Task: estimate the r2SCAN meta-GGA result for V2CuAu [P4mm, No. 99].
Answer: formation energy -0.02 eV per atom

Q: What does r2SCAN+U give for KV3F9 [Amm2, No. 38]?
A: The formation energy is -3.16 eV per atom.

Task: estimate the r2SCAN meta-GGA result for MgPdAgGe [F-43m, No. 216].
Answer: formation energy -0.27 eV per atom

Q: What does r2SCAN+rVV10 give for NaPaTe2 [R-3m, No. 166]?
A: The formation energy is -1.06 eV per atom.

Q: What does r2SCAN+rVV10 give for Ba6As3N [R-3, No. 148]?
A: The formation energy is -1.12 eV per atom.

Q: What does r2SCAN meta-GGA give for CoRh2Pt8 [C2/m, No. 12]?
A: The formation energy is -0.06 eV per atom.

Q: What does r2SCAN+rVV10 give for Cs2CeSc2S6 [C2/m, No. 12]?
A: The formation energy is -2.04 eV per atom.

Q: What does r2SCAN+rVV10 give for C16H20Mo6N6O22Zn [P-1, No. 2]?
A: The formation energy is -0.89 eV per atom.